DFT-PBEsol run on Cl6CuK2Pb in Fm-3m, no. 225 (remark: doubtful) finished: density of states within about 0.2 eV of the Fermi energy = 0.166 states/eV per atom